DFT results

| crystal | symmetry | system | functional | result |
|---|---|---|---|---|
| wurtzite aluminum nitride | P6$_3$mc, hexagonal | Ge replacing N (GeN), charge +2, spin 3/2, about C3v symmetry, nucleus: Al with 3 N at 1.84 Å and 1 Ge at 2.40 Å, 2.4 Å from the atom with the most spin, mean of 3 alike | DD-PBE0 on HSE06 geometries | quadrupole coupling eQVzz/h of ²⁷Al 17.5 MHz; net spin on the atom (in its Voronoi cell) 0.166 electrons |
| α-Al2O3 | R-3c | P on Al's site, charge -1, spin 1/2, about C3 symmetry, nucleus: Al with 6 O at 1.79 to 2.06 Å, 2.96 Å from the atom with the most spin, mean of 3 alike | HSE06 | quadrupole coupling eQVzz/h of ²⁷Al -3.67 MHz; field-gradient asymmetry η 0.70; net spin on the atom (in its Voronoi cell) 0.001 electrons |